DFT results

crystal; case; method; remark; mean effective coordination number CN_eff for cation plane 1 from the top surface and its counterpart from the bottom surface; mean effective coordination number CN_eff for cation plane 2 from the top surface and its counterpart from the bottom surface; mean effective coordination number CN_eff for cation plane 3 from the top surface and its counterpart from the bottom surface; mean effective coordination number CN_eff for cation plane 4 from the top surface and its counterpart from the bottom surface; mean effective coordination number CN_eff for cation plane 5 from the top surface and its counterpart from the bottom surface
unsupported GaN(110) film (NaCl structure, Fm-3m, 9 cation layers); bare; r2SCAN+rVV10; "not checked against measurements; it may have no barrier to the lower form; only metastable"; 3.9; 5.6; 5.9; 6.0; 6.0